Simulation summary

Compound & Space group & System & Functional & Remark & Isotropic ¹³C hyperfine coupling a [MHz] & Axial ¹³C hyperfine coupling b (A∥ = a + 2b) [MHz] & Net spin on the atom (in its Voronoi cell) [electrons] \\
\hline
3C-SiC & F-43m, cubic & C$_{i}$ defect, 3C polytype, charge 0, spin 1, about D2d symmetry, nucleus: C with 4 Si at 1.85 to 1.90 Å, 2.75 Å from the atom with the most spin, mean of 8 alike & PBEsol on HSE06 geometries & not a gapped ground state in this method & 10.3 & 1.52 & 0.030 \\